Computed values

- CaMg5As4 (space group P-3m1): PET-OMAD-S (machine-learned potential) formation energy from the elements -0.78 eV atom⁻¹
- tetragonal NbSiSe (space group P4/nmm): r2SCAN (remark: doubtful: it includes the strain energy of another functional's geometry) formation energy from the elements -0.75 eV atom⁻¹